{"formula": "SnCa5Br12", "sg": "C2/m, no. 12", "xc": "r2SCAN+rVV10", "mean Bader effective charge Q_B of Ca [e]": 1.56, "mean Bader effective charge Q_B of Sn [e]": 1.19, "mean Bader effective charge Q_B of Br [e]": -0.75}
{"formula": "Cs4K3NaBr8", "sg": "R-3m", "xc": "r2SCAN+rVV10", "mean Bader effective charge Q_B of Cs [e]": 0.83, "mean Bader effective charge Q_B of K [e]": 0.84, "mean Bader effective charge Q_B of Na [e]": 0.89, "mean Bader effective charge Q_B of Br [e]": -0.84}